Compound, Symmetry, Case, Functional, Remark, Step formation energy per length (extrapolated to an isolated step from terraces 5.7 to 13.2 Å wide) [meV/Å]
Rh, #225, "step running along the [1-10] direction on the (110) facet, no reconstruction, monolayer-high", r2SCAN+rVV10 on rescaled PBEsol geometries, "this method missed its lab check; not converged with the slab's thickness or the k-mesh; run without spin, though a magnetic state lies lower", 3.8